Computed values

Within r2SCAN, Ca2MgAu3Ge4 (P-4m2) is found to have an Im ε_inter at ħω = 3 eV of 12 and an Im ε_inter at ħω = 5 eV of 6.5.